{"formula": "stannite Cu2CdGeTe4", "case": "Bi at the Te position (Bi_Te), 12.5% Bi doping", "xc": "HSE06", "calculated energy separation between the highest filled and lowest empty states [eV]": 0.000}
{"formula": "(100)-oriented CuIrS2 surface", "sg": "C2/m, #12", "case": "slab thickness = 11.7 Å", "xc": "HSE06", "electron affinity (EA) [eV]": 2.91}
{"formula": "(001)-oriented ordered CdS0.5Se0.5 surface", "sg": "Pmmn, #59", "case": "slab thickness = 7.8 Å", "xc": "r2SCAN+rVV10", "remark": "doubtful: it includes the strain energy of another functional's geometry", "E_surf [J/m2]": 0.70}
{"formula": "Pt5CdP", "sg": "P4/mmm, #123", "case": "Al at the Cd position (Al_Cd), sublattice concentration 1/4", "xc": "r²SCAN", "unit-cell parameter a [Å]": 3.924, "c-axis lattice parameter [Å]": 7.054, "average distance from the dopant site to its 12 nearest neighbors [Å]": 2.789, "lattice volume change on a per-atom basis [%]": -1.202}
{"formula": "NbVSi", "sg": "Pnma, #62", "xc": "PBEsol", "formation energy per atom [eV per atom]": -0.70}
{"formula": "Sr4ZnIn3", "sg": "P4/mmm", "case": "(110) surface, 13.9 Å film", "xc": "HSE06", "work function [eV]": 2.97}
{"formula": "Pt6Ga8Ge", "sg": "R-3, #148", "case": "Ni at the Pt position (Ni_Pt), sublattice concentration 1/12", "xc": "PBEsol", "electronic DOS in a window of about ±0.4 eV centered on the Fermi energy [states/eV per atom]": 0.224}
{"formula": "Sr3Ni3Ga4", "sg": "R3m, #160", "case": "neutral interstitial O atom (O_i), supercell size: 30 atoms", "xc": "PBEsol", "remark": "doubtful: the average over energy may be far from the value at the Fermi level itself, and can even change the other way", "electronic DOS in a window of about ±0.4 eV centered on the Fermi energy [states/eV per atom]": 0.504}